Calculated properties

When the band of the antisymmetric Ti-O stretch of O bonded to C and Ti (mixed with the O-C stretch of CH3 bonded to O; one mode per cell) at the reacting site after the step Hf-O-H* + Ti(OMe)4 → Hf-O-Ti(OMe)3* + MeOH (earlier: HfCl4 binds at O-H and loses Cl as HCl, then H2O replaces the grafted group's Cl with OH, releasing HCl (three times)) on α-cristobalite SiO2(101) with 4.9 single silanols per nm² (1.6 nm² cell) is calculated with DFT (PBEsol) (remark: the product may have lower forms), the mean length of the stretching bonds is 1.780 Å.